First-principles data

Q: What does r2SCAN+rVV10 shifted to the HSE06 gap give for Na2PbPuCl8 in No. 10?
A: The refractive index along the b axis at 589 nm is 1.83, the n (λ = 589 nm, E at 26° to c) is 1.86 and the real part of the refractive index at 589 nm with the electric field 27° off the a axis is 1.98.

Task: estimate the r2SCAN+rVV10 shifted to the HSE06 gap result for Na4PbGe2Te6 in No. 5.
Answer: n (λ = 589 nm, E at 29° to c) 3.22, refractive index along the b axis at 589 nm 3.55 and real part of the refractive index at 589 nm with the electric field 12° off the a axis 3.58